DFT results

With r2SCAN + spin-orbit coupling, we obtain for electrons in CuAu-ordered CuAlSe2 in P-4m2 a Seebeck coefficient at 600 K (doping 1e+18 per cm³) of -398 μV/K, a Seebeck coefficient at 600 K (doping 1e+19 per cm³) of -209 μV/K and a Seebeck coefficient at 600 K (doping 1e+20 per cm³) of -77 μV/K.
With r2SCAN + spin-orbit coupling, we obtain for electrons in NH4Be2(BO3)F2 in R3 a Seebeck coefficient at 600 K (doping 1e+18 per cm³) of -512 μV/K, a Seebeck coefficient at 600 K (doping 1e+19 per cm³) of -316 μV/K and a Seebeck coefficient at 600 K (doping 1e+20 per cm³) of -138 μV/K.
Calculations on p-type carriers in La$_{2}$MgSnO$_{6}$ in R-3, rhombohedral with r2SCAN + spin-orbit coupling yield a Seebeck coefficient at 600 K (doping 1e+18 per cm³) of 822 μV/K, a Seebeck coefficient at 600 K (doping 1e+19 per cm³) of 624 μV/K, a Seebeck coefficient at 600 K (doping 1e+20 per cm³) of 425 μV/K and a Seebeck coefficient at 600 K (doping 1e+21 per cm³) of 227 μV/K.
Calculations on p-type carriers in Nb$_{2}$Ru$_{3}$Sn$_{2}$ in R3m, rhombohedral with HSE06 + spin-orbit coupling yield a Seebeck coefficient at 600 K (doping 1e+18 per cm³) of 632 μV/K, a Seebeck coefficient at 600 K (doping 1e+19 per cm³) of 465 μV/K, a Seebeck coefficient at 600 K (doping 1e+20 per cm³) of 272 μV/K and a Seebeck coefficient at 600 K (doping 1e+21 per cm³) of 98 μV/K.
With r2SCAN + spin-orbit coupling, we obtain for mobile electrons in LaInF$_{6}$ in Fm-3m, cubic a Seebeck coefficient at 600 K (doping 1e+18 per cm³) of -553 μV/K, a Seebeck coefficient at 600 K (doping 1e+19 per cm³) of -356 μV/K, a Seebeck coefficient at 600 K (doping 1e+20 per cm³) of -171 μV/K and a Seebeck coefficient at 600 K (doping 1e+21 per cm³) of -37 μV/K.
Calculations on mobile electrons in cubic CdF$_{2}$ with HSE06 + spin-orbit coupling yield a Seebeck coefficient at 600 K (doping 1e+18 per cm³) of -471 μV/K, a Seebeck coefficient at 600 K (doping 1e+19 per cm³) of -276 μV/K and a Seebeck coefficient at 600 K (doping 1e+20 per cm³) of -108 μV/K.
Calculations on p-type carriers in Ca$_{2}$Ir$_{2}$Si in C2/c, monoclinic with HSE06 + spin-orbit coupling yield a Seebeck coefficient at 600 K (doping 1e+18 per cm³) of -8 μV/K, a Seebeck coefficient at 600 K (doping 1e+19 per cm³) of -8 μV/K, a Seebeck coefficient at 600 K (doping 1e+20 per cm³) of -9 μV/K and a Seebeck coefficient at 600 K (doping 1e+21 per cm³) of -9 μV/K.
With HSE06 + spin-orbit coupling, we obtain for electrons in Ag3NbSe2S2 in Cmm2 a Seebeck coefficient at 600 K (doping 1e+18 per cm³) of -704 μV/K, a Seebeck coefficient at 600 K (doping 1e+19 per cm³) of -506 μV/K, a Seebeck coefficient at 600 K (doping 1e+20 per cm³) of -309 μV/K and a Seebeck coefficient at 600 K (doping 1e+21 per cm³) of -122 μV/K.
Calculations on p-type carriers in C$_{4}$H$_{14}$CaN$_{2}$O$_{7}$ in P-1, triclinic with r2SCAN + spin-orbit coupling yield a Seebeck coefficient at 600 K (doping 1e+18 per cm³) of 743 μV/K, a Seebeck coefficient at 600 K (doping 1e+19 per cm³) of 545 μV/K, a Seebeck coefficient at 600 K (doping 1e+20 per cm³) of 346 μV/K and a Seebeck coefficient at 600 K (doping 1e+21 per cm³) of 143 μV/K.
With HSE06 + spin-orbit coupling, we obtain for p-type carriers in CdInSbSe in R3m, rhombohedral a Seebeck coefficient at 600 K (doping 1e+18 per cm³) of 127 μV/K, a Seebeck coefficient at 600 K (doping 1e+19 per cm³) of 237 μV/K and a Seebeck coefficient at 600 K (doping 1e+20 per cm³) of 103 μV/K.
With r2SCAN + spin-orbit coupling, we obtain for p-type carriers in ordered Cd$_{0.8}$Zn$_{0.2}$S in R3m, rhombohedral a Seebeck coefficient at 600 K (doping 1e+18 per cm³) of 663 μV/K, a Seebeck coefficient at 600 K (doping 1e+19 per cm³) of 466 μV/K, a Seebeck coefficient at 600 K (doping 1e+20 per cm³) of 275 μV/K and a Seebeck coefficient at 600 K (doping 1e+21 per cm³) of 122 μV/K.
Calculations on p-type carriers in CaZn$_{2}$F$_{6}$ in P-31m, trigonal with r2SCAN + spin-orbit coupling (remark: The holes are so heavy that they may hop rather than move in bands, which the calculation assumes) yield a Seebeck coefficient at 600 K (doping 1e+18 per cm³) of 841 μV/K, a Seebeck coefficient at 600 K (doping 1e+19 per cm³) of 642 μV/K, a Seebeck coefficient at 600 K (doping 1e+20 per cm³) of 444 μV/K and a Seebeck coefficient at 600 K (doping 1e+21 per cm³) of 246 μV/K.
Calculations on holes in Sm3TlC in Pm-3m with r2SCAN + spin-orbit coupling (remark: The undoped crystal's own electrons and holes change the coefficient by 10 μV/K or more up to 10²⁰ per cm³ at 300 K, up to 10²¹ at 600 K and up to 10²¹ at 900 K, and the second set's often at heavier doping and lower temperature too. Those values hang on the overlap, and on giving electrons and holes the same relaxation time. r2SCAN can close a real gap. In the DFT code and without spin-orbit coupling, HSE06 gives these bands no gap) yield a Seebeck coefficient at 600 K (doping 1e+18 per cm³) of 15 μV/K, a Seebeck coefficient at 600 K (doping 1e+19 per cm³) of 16 μV/K, a Seebeck coefficient at 600 K (doping 1e+20 per cm³) of 26 μV/K and a Seebeck coefficient at 600 K (doping 1e+21 per cm³) of 76 μV/K.
With r2SCAN + spin-orbit coupling, we obtain for p-type carriers in SrZnPF in P4/nmm, tetragonal (remark: The undoped crystal's own electrons and holes change the coefficient by 10 μV/K or more up to 10¹⁸ per cm³ at 900 K, and the second set's often at heavier doping and lower temperature too. Those values hang on the gap, and on giving electrons and holes the same relaxation time. r2SCAN usually makes a gap too narrow. HSE06 gives these bands a gap of 1.69 eV) a Seebeck coefficient at 600 K (doping 1e+18 per cm³) of 688 μV/K, a Seebeck coefficient at 600 K (doping 1e+19 per cm³) of 490 μV/K, a Seebeck coefficient at 600 K (doping 1e+20 per cm³) of 292 μV/K and a Seebeck coefficient at 600 K (doping 1e+21 per cm³) of 97 μV/K.
Calculations on mobile electrons in BaNbO$_{2}$N in P4mm, tetragonal with r2SCAN + spin-orbit coupling yield a Seebeck coefficient at 600 K (doping 1e+18 per cm³) of -600 μV/K, a Seebeck coefficient at 600 K (doping 1e+19 per cm³) of -403 μV/K, a Seebeck coefficient at 600 K (doping 1e+20 per cm³) of -212 μV/K and a Seebeck coefficient at 600 K (doping 1e+21 per cm³) of -52 μV/K.
Calculations on mobile electrons in AgMgAlF$_{6}$ in P-31c, trigonal with HSE06 + spin-orbit coupling yield a Seebeck coefficient at 600 K (doping 1e+18 per cm³) of -514 μV/K, a Seebeck coefficient at 600 K (doping 1e+19 per cm³) of -318 μV/K and a Seebeck coefficient at 600 K (doping 1e+20 per cm³) of -142 μV/K.
With HSE06 + spin-orbit coupling, we obtain for mobile electrons in ε-Ag$_{2}$V$_{4}$O$_{11}$ in C2/m, monoclinic a Seebeck coefficient at 600 K (doping 1e+18 per cm³) of -691 μV/K, a Seebeck coefficient at 600 K (doping 1e+19 per cm³) of -493 μV/K, a Seebeck coefficient at 600 K (doping 1e+20 per cm³) of -294 μV/K and a Seebeck coefficient at 600 K (doping 1e+21 per cm³) of -97 μV/K.
With HSE06 + spin-orbit coupling, we obtain for mobile electrons in CuInTeS in I2$_{1}$2$_{1}$2$_{1}$, orthorhombic a Seebeck coefficient at 600 K (doping 1e+18 per cm³) of -313 μV/K, a Seebeck coefficient at 600 K (doping 1e+19 per cm³) of -144 μV/K and a Seebeck coefficient at 600 K (doping 1e+20 per cm³) of -55 μV/K.
With HSE06 + spin-orbit coupling, we obtain for electrons in SrSe2 in I4/mcm a Seebeck coefficient at 600 K (doping 1e+18 per cm³) of -675 μV/K, a Seebeck coefficient at 600 K (doping 1e+19 per cm³) of -477 μV/K, a Seebeck coefficient at 600 K (doping 1e+20 per cm³) of -285 μV/K and a Seebeck coefficient at 600 K (doping 1e+21 per cm³) of -129 μV/K.
Calculations on p-type carriers in Ag$_{3}$GeF$_{7}$ in Cm, monoclinic with r2SCAN + spin-orbit coupling (remark: The undoped crystal's own electrons and holes change the coefficient by 10 μV/K or more up to 10¹⁹ per cm³ at 900 K, and the second set's often at heavier doping and lower temperature too. Those values hang on the gap, and on giving electrons and holes the same relaxation time. r2SCAN usually makes a gap too narrow. HSE06 gives these bands a gap of 2.51 eV; The holes are so heavy that they may hop rather than move in bands, which the calculation assumes) yield a Seebeck coefficient at 600 K (doping 1e+18 per cm³) of 795 μV/K, a Seebeck coefficient at 600 K (doping 1e+19 per cm³) of 597 μV/K, a Seebeck coefficient at 600 K (doping 1e+20 per cm³) of 399 μV/K and a Seebeck coefficient at 600 K (doping 1e+21 per cm³) of 198 μV/K.
With HSE06 + spin-orbit coupling, we obtain for p-type carriers in Sc$_{2}$GeSe$_{4}$ in Fd-3m, cubic a Seebeck coefficient at 600 K (doping 1e+18 per cm³) of 691 μV/K, a Seebeck coefficient at 600 K (doping 1e+19 per cm³) of 493 μV/K, a Seebeck coefficient at 600 K (doping 1e+20 per cm³) of 297 μV/K and a Seebeck coefficient at 600 K (doping 1e+21 per cm³) of 115 μV/K.
With r2SCAN + spin-orbit coupling, we obtain for holes in MgCd4Se5 in I-4 a Seebeck coefficient at 600 K (doping 1e+18 per cm³) of 633 μV/K, a Seebeck coefficient at 600 K (doping 1e+19 per cm³) of 435 μV/K, a Seebeck coefficient at 600 K (doping 1e+20 per cm³) of 245 μV/K and a Seebeck coefficient at 600 K (doping 1e+21 per cm³) of 100 μV/K.
Calculations on p-type carriers in MgSnN$_{2}$ in I-42d, tetragonal with r2SCAN + spin-orbit coupling yield a Seebeck coefficient at 600 K (doping 1e+18 per cm³) of 778 μV/K, a Seebeck coefficient at 600 K (doping 1e+19 per cm³) of 580 μV/K, a Seebeck coefficient at 600 K (doping 1e+20 per cm³) of 382 μV/K and a Seebeck coefficient at 600 K (doping 1e+21 per cm³) of 192 μV/K.
With r2SCAN + spin-orbit coupling, we obtain for mobile electrons in Ag$_{2}$PdCl$_{4}$ in Cmce, orthorhombic (remark: The undoped crystal's own electrons and holes change the coefficient by 10 μV/K or more up to 10¹⁹ per cm³ at 900 K, and the second set's often at heavier doping and lower temperature too. Those values, of which some even have their sign reversed, hang on the gap, and on giving electrons and holes the same relaxation time. r2SCAN usually makes a gap too narrow. HSE06 gives these bands a gap of 2.32 eV) a Seebeck coefficient at 600 K (doping 1e+18 per cm³) of -762 μV/K, a Seebeck coefficient at 600 K (doping 1e+19 per cm³) of -564 μV/K, a Seebeck coefficient at 600 K (doping 1e+20 per cm³) of -366 μV/K and a Seebeck coefficient at 600 K (doping 1e+21 per cm³) of -169 μV/K.
Calculations on mobile electrons in Ca$_{2}$AgScTe$_{4}$ in P2/m, monoclinic with HSE06 + spin-orbit coupling yield a Seebeck coefficient at 600 K (doping 1e+18 per cm³) of -562 μV/K, a Seebeck coefficient at 600 K (doping 1e+19 per cm³) of -366 μV/K, a Seebeck coefficient at 600 K (doping 1e+20 per cm³) of -174 μV/K and a Seebeck coefficient at 600 K (doping 1e+21 per cm³) of -50 μV/K.
Calculations on electrons in Au2B2SeS3 in C2 with r2SCAN + spin-orbit coupling yield a Seebeck coefficient at 600 K (doping 1e+18 per cm³) of -448 μV/K, a Seebeck coefficient at 600 K (doping 1e+19 per cm³) of -258 μV/K, a Seebeck coefficient at 600 K (doping 1e+20 per cm³) of -137 μV/K and a Seebeck coefficient at 600 K (doping 1e+21 per cm³) of -100 μV/K.
Calculations on mobile electrons in HfTi$_{2}$Ni$_{3}$PdAs$_{4}$ in Pm, monoclinic with HSE06 + spin-orbit coupling yield a Seebeck coefficient at 600 K (doping 1e+18 per cm³) of -15 μV/K, a Seebeck coefficient at 600 K (doping 1e+19 per cm³) of -16 μV/K, a Seebeck coefficient at 600 K (doping 1e+20 per cm³) of -25 μV/K and a Seebeck coefficient at 600 K (doping 1e+21 per cm³) of -57 μV/K.
With r2SCAN + spin-orbit coupling, we obtain for mobile electrons in Ba$_{2}$ZnSi$_{2}$O$_{7}$ in C2/c, monoclinic a Seebeck coefficient at 600 K (doping 1e+18 per cm³) of -476 μV/K, a Seebeck coefficient at 600 K (doping 1e+19 per cm³) of -281 μV/K and a Seebeck coefficient at 600 K (doping 1e+20 per cm³) of -112 μV/K.
With r2SCAN + spin-orbit coupling, we obtain for electrons in RbSr4(BO3)3 in Ama2 a Seebeck coefficient at 600 K (doping 1e+18 per cm³) of -490 μV/K, a Seebeck coefficient at 600 K (doping 1e+19 per cm³) of -295 μV/K and a Seebeck coefficient at 600 K (doping 1e+20 per cm³) of -123 μV/K.
With HSE06 + spin-orbit coupling, we obtain for electrons in GeSi2S6 in C2/c a Seebeck coefficient at 600 K (doping 1e+18 per cm³) of -591 μV/K, a Seebeck coefficient at 600 K (doping 1e+19 per cm³) of -396 μV/K, a Seebeck coefficient at 600 K (doping 1e+20 per cm³) of -223 μV/K and a Seebeck coefficient at 600 K (doping 1e+21 per cm³) of -95 μV/K.
With r2SCAN + spin-orbit coupling, we obtain for p-type carriers in KAs$_{4}$O$_{6}$I in P6/mmm, hexagonal a Seebeck coefficient at 600 K (doping 1e+18 per cm³) of 687 μV/K, a Seebeck coefficient at 600 K (doping 1e+19 per cm³) of 489 μV/K, a Seebeck coefficient at 600 K (doping 1e+20 per cm³) of 293 μV/K and a Seebeck coefficient at 600 K (doping 1e+21 per cm³) of 108 μV/K.
With r2SCAN + spin-orbit coupling, we obtain for holes in BaGeN2 in Cmce a Seebeck coefficient at 600 K (doping 1e+18 per cm³) of 700 μV/K, a Seebeck coefficient at 600 K (doping 1e+19 per cm³) of 503 μV/K, a Seebeck coefficient at 600 K (doping 1e+20 per cm³) of 309 μV/K and a Seebeck coefficient at 600 K (doping 1e+21 per cm³) of 154 μV/K.